{"compound": "Al(C2H5)2Cp adsorbed on Al/Ir-terminated IrAl(110)", "method": "RPBE//rev-vdW-DF2", "remark": "the same calculation in rev-vdW-DF2 missed its lab check", "formation energy (against Al(C2H5)2Cp(g)) [eV]": -1.17, "formation energy relative to Al(s), CH4(g) and H2(g) [eV]": 8.58}